Calculated properties

HSE06 gives Cu substituting for Sn in Ruddlesden-Popper Ba2SnO4 in I4/mmm (1 in 5) a calculated largest gap near EF of 2.647 eV, a calculated energy gap between occupied and unoccupied states of 1.414 eV, a net spin magnetization integrated over the cell of 1 μ_B and a maximum atom-resolved spin moment of 0.570 μ_B.